Computed values

crystal; space group; case; theory; remark; result
amorphous In-Ga-Zn-O (In:Ga:Zn = 3:1:1); -; "O atom (neighbours Zn at 1.92 Å (which has 4 O), Zn at 1.94 Å (4 O), Zn at 1.96 Å (4 O), In at 2.17 Å (6 O); 2.98 Å from the defect) at an O vacancy (charge 0; the missing O was bonded to 2 In and 2 Zn; nearest metals In at 1.7 Å, Zn at 2.1 Å, In at 2.2 Å, Zn at 2.6 Å and Ga at 3.2 Å)"; r2SCAN ΔSCF; "not checked against measurements; a learned potential made the glass"; O 1s XPS binding energy shift vs. the mean over O atoms in the defect-free film 0.17 eV
(101)-oriented α-cristobalite SiO₂ with a single-silanol surface concentration of 4.9 × 10¹⁴ cm⁻²; -; "O atom (in Cl3H2HfO3Ti; bonded to Ti and Hf) of the adsorbed product of the step Hf-O-H* + TiCl4 → Hf-O-TiCl3* + HCl (earlier: HfCl4 binds at O-H and loses Cl as HCl, then H2O replaces the grafted group's Cl with OH, releasing HCl (three times)), θ = 0.61 nm⁻²"; PBEsol ΔSCF on r2SCAN+rVV10 geometries; "not checked against measurements; the product may have lower forms"; shift in O 1s core ionisation energy relative to oxygen attached to 2 H in H₂O gas -3.26 eV
amorphous In-Ga-Zn-O (In:Ga:Zn = 3:1:2); -; "O atom (of a hydroxyl; neighbours In at 2.21 Å (which has 5 O), In at 2.26 Å (6 O), In at 2.37 Å (6 O); H at 0.966 Å; 0.97 Å from the defect) at interstitial H (charge +1; as a hydroxyl; nearest metals Ga at 2.7 Å, In at 2.8 Å, In at 2.8 Å, In at 2.8 Å and Zn at 2.9 Å)"; HSE06 ΔSCF on r2SCAN geometries; "a learned potential made the glass; includes a lasting rearrangement of the glass; without the cell's charged background, about 0.2 eV higher per unit of positive charge"; O 1s XPS binding energy shift vs. the mean over O atoms in the defect-free film 2.05 eV
HfO₂/Si(001) interface; -; "O atom (bonded to 2 Si at 1.72 to 1.74 Å and 1 Hf at 2.24 Å; at the interface) in a stack"; HSE06 ΔSCF; "atoms' shifts narrowly missed their lab check; one small model of the interface"; ΔE_B(O 1s) referenced to the average line position inside the a-HfO₂ layer 1.79 eV
amorphous InGaZnO₄; -; "O atom (neighbours Ga at 1.92 Å (which has 4 O), Ga at 2.12 Å (5 O), In at 2.16 Å (5 O), In at 2.22 Å (5 O); 3.6 Å from the defect) at interstitial H (charge -1; as H on metal; nearest metals Zn at 1.7 Å, In at 1.9 Å, Zn at 2.6 Å, Zn at 3.4 Å and Ga at 3.4 Å)"; HSE06 ΔSCF on r2SCAN geometries; "not checked against measurements; a learned potential made the glass; usually not the lowest form at this charge; without the cell's charged background, about 0.2 eV higher per unit of positive charge"; O 1s XPS binding energy shift vs. the mean over O atoms in the defect-free film 0.77 eV
amorphous In-Zn-O with In:Zn = 1:3; -; "O atom (of a hydroxyl; neighbours Zn at 1.98 Å (which has 4 O), In at 2.17 Å (5 O), Zn at 2.33 Å (5 O); H at 0.996 Å; 1.0 Å from the defect) at interstitial H (charge +1; as a hydroxyl; nearest metals Zn at 2.5 Å, In at 2.6 Å, Zn at 2.6 Å, Zn at 2.6 Å and Zn at 2.6 Å)"; HSE06 ΔSCF on r2SCAN geometries; "a learned potential made the glass; without the cell's charged background, about 0.2 eV higher per unit of positive charge"; O 1s XPS binding energy shift vs. the mean over O atoms in the defect-free film 1.79 eV
amorphous In-Ga-Zn-O (In:Ga:Zn = 2:1:1); -; "O atom (neighbours Zn at 1.93 Å (which has 4 O), Zn at 1.95 Å (4 O), In at 2.14 Å (6 O), Ga at 2.16 Å (5 O); 3.12 Å from the defect) at an O vacancy (charge 0; the missing O was bonded to 1 Ga and 2 Zn; nearest metals Ga at 1.6 Å, Zn at 1.6 Å, Zn at 2.8 Å, Zn at 3.0 Å and Zn at 3.3 Å)"; LAK ΔSCF on r2SCAN geometries; "not checked against measurements; a learned potential made the glass"; O 1s XPS binding energy shift vs. the mean over O atoms in the defect-free film -0.15 eV
wurtzite ZnO; #186; oxygen–zinc divacancy (V_O–V_Zn), charge 0, atom: O with 3 Zn at 1.88 to 1.89 Å, 2.1 Å from the defect; PBEsol ΔSCF on r2SCAN geometries; such values missed their lab check; O 1s XPS chemical shift relative to the defect-free host -1.12 eV
m-ZrO₂; -; Ga at the Zr position (Ga_Zr), charge -1, atom: O with 3 Zr at 2.07 to 2.13 Å, 2.7 Å from the defect; r2SCAN ΔSCF; such values missed their lab check; "O 1s binding energy shift with respect to the corresponding site in the pristine bulk -0.74 eV; O 1s core-level shift with respect to the site-averaged pristine bulk value -0.52 eV; initial-state contribution to the O 1s core-level shift relative to the same site in the perfect crystal -0.75 eV; final-state term of the O 1s CLS (referenced to the equivalent site in the defect-free bulk) 0.01 eV"
pristine ruthenium (0001) substrate; -; "O atom (in C5H7CuO2; bonded to C and Cu) of the adsorbed product of the step Cu(acac)2 → Cu(acac)* + acac*, θ = 0.99 nm⁻²"; r2SCAN ΔSCF on r2SCAN+rVV10 geometries; "not checked against measurements; the product may have lower forms"; "O 1s CLS relative to O coordinated to 2 H in an isolated H₂O molecule, with the pre-adsorption surface work function added -3.66 eV; initial-state component of the O 1s XPS chemical shift with respect to O coordinated by 2 H in gaseous H₂O, after addition of the adsorbate-free substrate's work function 1.22 eV; core-hole relaxation component of the oxygen 1s binding energy shift relative to O bonded to 2 H in an isolated H₂O molecule, vacuum-aligned by adding the work function of the adsorbate-free slab -4.88 eV"
non-crystalline SiO₂ on the (010) plane of beta-phase Ga₂O₃; -; "O atom (bonded to 2 Si at 1.61 Å with an angle of 127°; 6.2 Å into the amorphous SiO2 from the interface) in a stack"; PBEsol ΔSCF on HSE06 geometries; "atoms' shifts narrowly missed their lab check; one small model of the interface; includes this model's interface dipole"; "O 1s XPS chemical shift from the mean line in the interior of the β-Ga₂O₃ layer 0.76 eV; initial-state part of the O 1s shift (relative to the mean line inside the β-Ga2O3) -0.78 eV; final-state (screening) part of the O 1s shift (relative to the mean line inside the β-Ga2O3) 1.54 eV"
amorphous In-Ga-Zn-O (In:Ga:Zn = 5:1:3); -; "O atom (neighbours Ga at 1.81 Å (which has 4 O), Zn at 1.92 Å (4 O), In at 2.11 Å (5 O); 2.8 Å from the defect) at an O vacancy (charge 0; the missing O was bonded to 2 In, 1 Ga and 1 Zn; nearest metals Ga at 1.8 Å, In at 2.1 Å, In at 2.1 Å, Zn at 2.5 Å and Ga at 3.5 Å)"; HSE06 ΔSCF on r2SCAN geometries; "not checked against measurements; a learned potential made the glass"; O 1s XPS binding energy shift vs. the mean over O atoms in the defect-free film 0.34 eV
orthorhombic Hf₀.₅Zr₀.₅O₂(100) slab supported on non-crystalline SiO₂; -; "O atom (bonded to 1 Zr at 1.89 Å and 1 Hf at 1.94 Å with an angle of 124°; 5.1 Å from the defect's centre; 0.1 Å into the orthorhombic Hf0.5Zr0.5O2 from the interface) at an O vacancy (charge 0; 0.7 Å into the amorphous SiO2 from the interface) in a stack"; r2SCAN ΔSCF on HSE06 geometries; "atoms' shifts narrowly missed their lab check; one small model of the interface; the alloy is an ordered stand-in; atoms move off their sites; not converged with the cell's size"; core-level O 1s binding-energy shift (relative to the mean line inside the orthorhombic Hf0.5Zr0.5O2 without the defect) -0.99 eV
amorphous In-Ga-Zn oxide (In:Ga:Zn = 4:2:3); -; O atom (neighbours Zn at 2.01 Å (which has 5 O), In at 2.15 Å (5 O), In at 2.22 Å (6 O), In at 2.24 Å (5 O)), defect-free, quenched sample 5; r2SCAN ΔSCF; "not checked against measurements; a learned potential made the glass"; O 1s XPS binding energy shift vs. the mean over O atoms in the defect-free film -0.22 eV
a-Al₂O₃-coated a-InGaZn₄O₇; -; "O atom (bonded to 1 Al at 1.84 Å, 1 Zn at 2.04 Å and 2 In at 2.23 to 2.49 Å; 3.9 Å from the defect's centre; 0.2 Å into the amorphous InGaZn4O7 from the interface) at an O vacancy with added 2 F (charge 0; 0.9 Å into the amorphous Al2O3 from the interface) in a stack"; r2SCAN ΔSCF on HSE06 geometries; "atoms' shifts narrowly missed their lab check; one small model of the interface"; O 1s core-electron binding energy shift (ΔCEBE), zeroed at the interior average of the amorphous InGaZn₄O₇ film without the defect 0.38 eV
beta-Si₃N₄; #176; complex formed by Mg at the Si position and O at the N position (Mg_Si–O_N), charge -1, on the N site with 3 Si at 1.73 Å, atom: O with 2 Si at 1.68 to 1.69 Å and 1 Mg at 1.98 Å, part of the defect; r2SCAN ΔSCF; such values missed their lab check; "O 1s core-level shift with respect to O_N in the +1 charge state -1.94 eV; initial-state component of the O 1s XPS chemical shift, referenced to oxygen substituting for nitrogen in the +1 charge state -2.28 eV; final-state relaxation contribution to the O 1s BE shift (reference: O on the N sublattice at charge +1) 0.34 eV"
monoclinic HfO2(010) between TiN(001) electrodes; -; "O atom (bonded to 4 Hf at 2.18 to 2.65 Å; 2.1 Å from the defect's centre; 3.8 Å into the monoclinic HfO2(010) from the electrode's outer plane) at interstitial H (1.7 Å into the monoclinic HfO2(010) from the electrode's outer plane) in a stack"; r2SCAN ΔSCF; "atoms' shifts narrowly missed their lab check; one small model of the interface; the stack has a lower, rebuilt form; includes a wider rearrangement of the stack; atoms move off their sites; the shift's zero is unsure by a few tenths of an eV"; oxygen 1s core-electron binding energy relative to its average between 3 and 5.5 Å from the metal in defect-free monoclinic HfO₂(010) -0.48 eV
amorphous In-Ga-Zn oxide (In:Ga:Zn = 1:3:2); -; "O atom (of a hydroxyl; neighbours Zn at 1.91 Å (which has 5 O), In at 2.10 Å (5 O); H at 0.981 Å; 0.98 Å from the defect) at interstitial H (charge -1; as a hydroxyl; nearest metals Zn at 2.4 Å, In at 2.7 Å, Ga at 2.7 Å, Zn at 2.7 Å and In at 2.8 Å)"; HSE06 ΔSCF on r2SCAN geometries; "a learned potential made the glass; metals trap two of the electrons, and in HSE06 such forms are almost never as stable as charge +1; includes a lasting rearrangement of the glass; without the cell's charged background, about 0.2 eV higher per unit of positive charge"; O 1s XPS binding energy shift vs. the mean over O atoms in the defect-free film 0.04 eV
(001)-oriented monoclinic HfO₂ on amorphous SiO₂; -; "O atom (bonded to 1 H at 0.96 Å, 1 Si at 1.83 Å and 1 Hf at 2.19 Å; bonded to the added H; 0.7 Å into the amorphous SiO2 from the interface) at interstitial H (charge +1; 1.5 Å into the amorphous SiO2 from the interface) in a stack"; PBEsol ΔSCF on HSE06 geometries; "atoms' shifts narrowly missed their lab check; one small model of the interface; includes this model's interface dipole"; "O 1s binding energy shift with respect to the average peak position within the monoclinic HfO₂ without the defect 2.26 eV; O 1s initial-state BE shift relative to the average for atoms inside pristine monoclinic HfO₂ 0.97 eV; core-hole screening contribution to the O 1s binding energy shift, referenced to the average over interior sites of defect-free m-HfO₂ 1.29 eV"
W(110)/monoclinic HfO₂(010)/W(110) with an excess of 5.6 O atoms nm⁻²; -; "O atom (bonded to 4 Hf at 2.06 to 2.57 Å; 4.3 Å into the monoclinic HfO2(010) from the electrode's outer plane) in a stack"; LAK ΔSCF on r2SCAN geometries; "atoms' shifts narrowly missed their lab check; one small model of the interface; the shift's zero is unsure by a few tenths of an eV"; O 1s CLS vs. mean BE in m-HfO₂(010) at 3–5.5 Å from the metal 0.00 eV
amorphous In-Ga-Zn-O (In:Ga:Zn = 1:2:1); -; "O atom (neighbours Ga at 1.93 Å (which has 4 O), Ga at 2.02 Å (4 O), Zn at 2.07 Å (5 O), In at 2.30 Å (5 O); 2.9 Å from the defect) at an O vacancy (charge +2; the missing O was bonded to 2 Ga and 1 Zn; nearest metals Zn at 2.2 Å, Ga at 2.3 Å, Ga at 2.6 Å, Zn at 3.3 Å and Zn at 3.5 Å)"; LAK ΔSCF on r2SCAN geometries; "not checked against measurements; a learned potential made the glass; without the cell's charged background, about 0.2 eV higher per unit of positive charge"; O 1s XPS binding energy shift vs. the mean over O atoms in the defect-free film 0.72 eV
amorphous In-Ga-Zn oxide (In:Ga:Zn = 10:1:1); -; hydroxyl's O at interstitial H (charge +1); LAK ΔSCF on r2SCAN geometries; "a learned potential made the glass; without the cell's charged background, about 0.2 eV higher per unit of positive charge; some sites aren't minima in HSE06; some sites include a lasting rearrangement of the glass"; "O 1s core-level shift (CLS) averaged over 15 sites and referenced to the mean O binding energy in the defect-free film 1.74 eV; lowest O 1s core-level shift among 15 sites, relative to the mean O 1s binding energy of the defect-free film 0.88 eV; shift in O 1s core-electron binding energy (ΔCEBE) from the O average of the film without defects, maximum of 15 sites 2.48 eV; ΔE_B(O 1s) relative to the O average in the defect-free film (mean of the 4 sites coordinated to 2 In) 1.62 eV; O 1s core-level binding energy shift relative to the O average in the defect-free film, averaged over the 4 sites bonded to 2 In and 1 Zn 1.81 eV; ΔE_B(O 1s) relative to the O average in the defect-free film (mean of the 7 sites coordinated to 3 In) 1.76 eV"
amorphous In-Ga-Zn-O (In:Ga:Zn = 2:1:2); -; O atom (of those within 4 Å) whose 1s level changes most at interstitial H (charge -1); HSE06 ΔSCF on r2SCAN geometries; "not checked against measurements; a learned potential made the glass; without the cell's charged background, about 0.2 eV higher per unit of positive charge; some sites aren't minima in HSE06; some sites include a lasting rearrangement of the glass; most sites probably have a lower form"; "O 1s core-level shift (CLS) averaged over 16 sites and referenced to the mean O binding energy in the defect-free film -0.47 eV; lowest O 1s core-level shift among 16 sites, relative to the mean O 1s binding energy of the defect-free film -0.88 eV; shift in O 1s core-electron binding energy (ΔCEBE) from the O average of the film without defects, maximum of 16 sites 0.11 eV; ΔE_B(O 1s) relative to the O average in the defect-free film (mean of the 3 sites coordinated to 3 In) -0.66 eV; average O 1s binding energy shift of the 3 O atoms coordinated by 1 In, 1 Ga and 1 Zn, with respect to the O average in the defect-free film -0.83 eV; O 1s core-level binding energy shift relative to the O average in the defect-free film, averaged over the 3 sites bonded to 1 In and 3 Zn -0.45 eV"
a-ZrO₂-coated a-Al₂O₃; -; "O atom (bonded to 2 Al at 1.81 to 1.88 Å and 1 Zr at 2.22 Å; 4.4 Å from the defect's centre; 1.5 Å into the amorphous Al2O3 from the interface) at an O vacancy (charge +2; 0.6 Å into the amorphous ZrO2 from the interface) in a stack"; PBEsol ΔSCF on HSE06 geometries; "atoms' shifts narrowly missed their lab check; one small model of the interface; includes a wider rearrangement of the stack"; "E_B(O 1s, with defect) − E_B(O 1s, same atom without defect) 0.64 eV; initial-state component of the O 1s CLS vs. the same atom in the defect-free cell 1.00 eV; contribution of final-state screening to the oxygen 1s XPS shift compared with the same atom without the defect -0.36 eV"
pristine aluminum (111) substrate; -; "O atom (in C8H10O2Ru; bonded to C; one of 2 alike) of the adsorbed product of the step Ru(dmbd)(CO)3 → Ru(dmbd)(CO)2* + CO* (dmbd = 2,3-dimethylbutadiene), θ = 0.91 nm⁻²"; PBEsol ΔSCF on r2SCAN+rVV10 geometries; "not checked against measurements; the product may have lower forms"; vacuum-referenced O 1s BE shift (WF of the adsorbate-free surface added) from O bound to C in Ru(DMBD)(CO)₃ vapor -2.24 eV
SiO₂/Si(001) interface at a compressive biaxial strain of 1.5%; -; "O atom (bonded to 2 Si at 1.63 to 1.64 Å with an angle of 141°; 0.4 Å into the Si from the interface) in a stack"; HSE06 ΔSCF; "atoms' shifts narrowly missed their lab check; one small model of the interface; includes this model's interface dipole"; ΔE_B(O 1s) referenced to the average line position inside the a-SiO₂ layer -1.47 eV
o-phase Hf₀.₅Zr₀.₅O₂ with W(001) top and bottom electrodes and 6.0 added O per nm²; -; "O atom (bonded to 2 Hf at 2.06 to 2.21 Å and 2 Zr at 2.22 to 2.66 Å; 2.1 Å from the defect's centre; 4.0 Å into the orthorhombic Hf0.5Zr0.5O2 from the electrode's outer plane that the polarization points away from) at an O vacancy (3.9 Å into the orthorhombic Hf0.5Zr0.5O2 from the electrode's outer plane that the polarization points away from) in a stack"; PBEsol ΔSCF on r2SCAN geometries; "atoms' shifts narrowly missed their lab check; one small model of the interface; the stack has a lower, rebuilt form; includes a wider rearrangement of the stack; the shift's zero is unsure by a few tenths of an eV"; "core-level O 1s binding-energy shift (relative to the mean line 3 to 5.5 Å from the metal in the orthorhombic Hf0.5Zr0.5O2 without the defect) 0.15 eV; initial-state part of the O 1s shift (relative to the mean line 3 to 5.5 Å from the metal in the orthorhombic Hf0.5Zr0.5O2 without the defect) 0.21 eV; final-state (screening) part of the O 1s shift (relative to the mean line 3 to 5.5 Å from the metal in the orthorhombic Hf0.5Zr0.5O2 without the defect) -0.06 eV"
amorphous In-Zn oxide (In:Zn = 2:1); -; "O atom (neighbours In at 2.09 Å (which has 4 O), In at 2.18 Å (5 O), In at 2.21 Å (6 O), In at 2.26 Å (5 O); 2.44 Å from the defect) at an O vacancy holding one H (charge +1; as H on metal; the missing O was bonded to 4 In; nearest metals In at 2.1 Å, In at 2.2 Å, In at 2.6 Å, In at 3.0 Å and In at 3.5 Å)"; LAK ΔSCF on r2SCAN geometries; "not checked against measurements; a learned potential made the glass; without the cell's charged background, about 0.2 eV higher per unit of positive charge"; O 1s XPS binding energy shift vs. the mean over O atoms in the defect-free film 0.58 eV
bare Ir(111); -; "O atom (bonded to 3 Ir of the surface; accepting an H bond from O) of reacted H2O2 (split into H2O (on Ir) and O (on Ir)), coverage 0.98 per nm²"; RPBE ΔSCF on r2SCAN+rVV10 geometries; "not checked against measurements; other products may be lower"; O 1s core-electron binding energy shift (ΔCEBE) relative to O bonded to H and O in the free H₂O₂ molecule, corrected by adding the adsorbate-free surface's work function -5.02 eV
amorphous In-Ga oxide (In:Ga = 3:1); -; "O atom (neighbours In at 2.04 Å (which has 6 O), In at 2.06 Å (5 O), In at 2.07 Å (3 O); 3.63 Å from the defect) at an O vacancy (charge 0; the missing O was bonded to 4 In; nearest metals In at 1.8 Å, In at 2.2 Å, In at 2.3 Å, In at 2.4 Å and Ga at 3.6 Å)"; LAK ΔSCF on r2SCAN geometries; "not checked against measurements; a learned potential made the glass"; O 1s XPS binding energy shift vs. the mean over O atoms in the defect-free film -0.61 eV
a-HfO₂-coated a-In₃GaZn₂O₈; -; "O atom (bonded to 3 Hf at 2.00 to 2.21 Å; 0.3 Å from the defect's centre; 4.3 Å into the amorphous HfO2 from the interface) at an O vacancy (charge +2; 4.4 Å into the amorphous HfO2 from the interface) in a stack"; PBEsol ΔSCF on HSE06 geometries; "atoms' shifts narrowly missed their lab check; one small model of the interface; includes a wider rearrangement of the stack; atoms move off their sites; the defect has rebonded away from its first site"; "E_B(O 1s, with defect) − E_B(O 1s, same atom without defect) 0.40 eV; initial-state component of the O 1s CLS vs. the same atom in the defect-free cell 0.46 eV; contribution of final-state screening to the oxygen 1s XPS shift compared with the same atom without the defect -0.06 eV"
Al₂O₃/Si(001) interface; -; "O atom (bonded to 1 Si at 1.68 Å and 2 Al at 1.84 to 2.10 Å; 1.8 Å from the defect's centre; 1.2 Å into the amorphous Al2O3 from the interface) at an O vacancy (charge 0; 0.2 Å into the amorphous Al2O3 from the interface) in a stack"; HSE06 ΔSCF; "atoms' shifts narrowly missed their lab check; one small model of the interface; includes a wider rearrangement of the stack"; E_B(O 1s, with defect) − E_B(O 1s, same atom without defect) -0.51 eV